When BiCoInNi [Pmn2_1] is calculated with WC, the density of states within about 0.4 eV of the Fermi level is 0.841 states/eV per atom.